DFT results

crystal, space group, system, measured, method, remark, result
SnSi4C5, P3m1, "Nb substituting for Sn, 1 in 4", -, PET-MAD-S 1.6 (machine-learned potential), -, substitutional energy -1.7 eV
monoclinic ZrSn2S3Se3, Cm, -, -, LDA, doubtful: the gap is so narrow that the bands may be inverted, reciprocal of the direction-averaged inverse hole effective mass 0.379 m_0
trigonal Sn2SiGe3, P3m1, -, -, PET-OMAD-S (machine-learned potential), -, VRH shear modulus G 28.53 GPa; Hill Young's modulus EH 73.19 GPa; C11 97.64 GPa; C12 36.95 GPa; C13 31.97 GPa; C33 108.4 GPa
InGaAlN3, P3m1, "neutral Al-on-Ga antisite (site 1 of 2), 36-atom cell, from the pure elements", -, PBE, doubtful: it includes the strain energy of another functional's geometry, energy of formation -1.9 eV
(100)-oriented tetragonal TiBrCl surface, P4/nmm, 9.2-Å-thick slab, -, PBEsol, "doubtful: the cells may differ in a second way, such as a distortion that only some of them made, so their differences needn't come from the stated change", E_vac − E_VBM 3.8 eV
rock-salt HfN, Fm-3m, "(001) surface, 9.1 Å film", -, PBEsol, -, DOS near EF (about ±0.2 eV) 0.433 states/eV per atom
tetragonal AlBN2, P-4m2, -, -, PBEsol, -, static relative permittivity 10
(001)-oriented rutile HfO2 surface, -, 9.6-Å-thick slab, -, MACE-MPA-0 (machine-learned potential), -, γ_surf 1.8 J m-2
2H-MoS2, P63/mmc, "neutral Mo vacancy, 24-atom cell", -, LDA, "doubtful: the moment doesn't fit the electron count, so bands are partly filled on this k-mesh", calculated electronic gap between occupied and empty levels 0.000 eV
zinc-blende InAs, -, -, a = 6.04 Å (cubic), PBEsol, -, a-axis lattice constant 6.088 Å
trigonal ordered Si0.75Ge0.25O2, P3m1, -, -, PBE, -, crystallographic density Dx 2.122 g cm⁻³; average nearest-neighbor distance 1.633 Å; a-axis lattice constant 5.396 Å; c 8.842 Å; mean Si–neighbor distance (4 nearest neighbors) 1.629 Å; mean Ge–neighbor distance (4 nearest neighbors) 1.731 Å
PtTe, R-3m, -, -, PBEsol, -, DOS near EF (about ±0.4 eV) 0.445 states/eV per atom
(0001)-oriented rhombohedral Ag surface, R-3m, 14.0-Å-thick slab, Ag (Fm-3m): mean surface energy = 1.14 J/m² (crystal-vapor), SCC-DFTB (tight binding), -, γ_surf 1.1 J m-2
FeSb2, -, "(010) film, about 13 Å thick, with Sn for the outermost Sb", -, LDA, -, calculated band gap 0.0 eV
SnGeS2, Cm, "(010) surface, 3.9 Å film", -, PBEsol, -, E_vac − E_VBM 4.9 eV
monoclinic Hf2S2SeTe, Pm, "freestanding sheet, 1 ML", -, r2SCAN, -, E_vac − E_VBM 5.2 eV